Simulation summary

compound & space group & functional & volume [Å^3/atom] \\
\hline
Dy3Ni6Si2 & Im-3m & r2SCAN & 15 \\
Ti3Ir2C2 & R-3m & r2SCAN & 12 \\